DFT results

Calculations on C2H9MnNO7P2 (space group Cc) with r2SCAN+U+rVV10 yield a formation energy of -1.21 eV per atom. With r2SCAN, we obtain for C4H10N4O6 (space group P21/c) a r2SCAN gap without the coupling of 3.74 eV. With r2SCAN, we obtain for hexagonal Y<sub>8</sub>MnIn<sub>3</sub> (space group P6<sub>3</sub>mc) a states at the Fermi level per eV per atom of its element (Y 4d) of 0.51, a states at the Fermi level per eV per atom of its element (Mn 3d) of 0.61, a states at the Fermi level per eV per atom of its element (In 5s) of 0.008 and a states at the Fermi level per eV per atom of its element (In 5p) of 0.16. With r2SCAN+U, we obtain for orthorhombic CdVO<sub>3</sub> (space group Pnma) a nearest neighbours (V–O) of 1.67 Å and a nearest neighbours (Cd–O) of 2.21 Å.